DFT results

Au (Fm-3m), under [110] uniaxial tensile stress
functional: r2SCAN
length of the most stretched Au–Au bond at 5% tensile strain: 3.063 angstrom
length of the most stretched Au–Au bond at 7.5% tensile strain: 3.136 angstrom